(101) surface of α-cristobalite SiO2 with 4.9 Q³ silanols/nm², band of the Si-O stretch of OH bonded to Si (the higher in wavenumber of 2 such; one mode per cell) at the reacting site after the step O-Hf(C5H5)2Cl* + H2O → O-Hf(C5H5)2(OH)* + HCl (earlier: HfCp2Cl2 binds at O-H and loses Cl as HCl), 1.6 nm² cell
functional: GGA-PBEsol
remark: such values missed their lab check in r2SCAN+rVV10; another conformer than in r2SCAN+rVV10; the product may have lower forms
harmonic wavenumber: 980 cm-1